DFT results

At the DFT (r2SCAN) level, Mg3Y3Au2Ag (space group P-62m, No. 189) shows an atomic volume of 23 Å^3/atom.
At the DFT (r2SCAN) level, TaRuAu (space group I4mm, No. 107) shows an atomic volume of 16 Å^3/atom.
According to DFT (r2SCAN), Li2UN2 (space group P-3m1) has an atomic volume of 12 Å^3/atom.
At the optB88-vdW level, NaLi2AgIn2Ga2S8 (space group C2, No. 5) shows an atomic volume of 24 Å^3/atom.
According to HISS, LuNiGa2 (space group Cmcm, No. 63) has an atomic volume of 16 Å^3/atom.
According to DFT (r2SCAN), Sc4PtIn3 (space group P4/mmm, No. 123) has an atomic volume of 21 Å^3/atom.
According to r²SCAN+D3(BJ), Ca2W2N5 (space group C2/m, No. 12) has an atomic volume of 14 Å^3/atom.
According to PET-OMAD-S (machine-learned potential), Pd10Au2In3Bi (space group Pmmm) has an atomic volume of 16 Å^3/atom.